crystal  space group  case  method  remark  result
WTiC2  Pmm2, No. 25  neutral C vacancy (next to 4 Ti and 2 W), 32 atoms per supercell, pure elements as reference  r2SCAN  -  E_form 0.53 eV
Ni5Ga2Si  I4/mmm  (100) surface, 7.3 Å film  r2SCAN  -  specific surface energy 1.71 J/m²
cubic BaFeO3  Pm-3m  Ni substituting for Fe, 1 in 7  PBEsol  -  electronic density of states near the Fermi level (within about 0.4 eV) 0.267 states/eV per atom; spin polarization near E_F -28.98 %; net spin magnetic moment per cell 23.42 μB; maximum site-projected spin moment 2.729 μB
Nb2IrPdSi2  Pmc21  As substituting for Si (site 1 of 2), 1 in 8  OFR2  -  electronic density of states near the Fermi level (within about 0.4 eV) 0.530 states/eV per atom
ZrSnS2Se2  C2/m, No. 12  nanosheet, number of layers: 1  LDA  -  electronic density of states near the Fermi level (within about 0.2 eV) 0.196 states/eV per atom
LaAg2Si2  I4/mmm  (100) surface, 6.4 Å film  r2SCAN  doubtful  electronic density of states near the Fermi level (within about 0.2 eV) 0.444 states/eV per atom
TiAuAl  I4mm, No. 107  -  HSE06  -  electronic density of states near the Fermi level (within about 0.2 eV) 0.412 states/eV per atom; Fermi-surface average of v_F 5.288 10⁵ m/s
Hf4AlC2Se  P-6m2, No. 187  (11-20)-oriented surface, 6.6 Å thin film  HSE06  -  calculated band gap 0.00 eV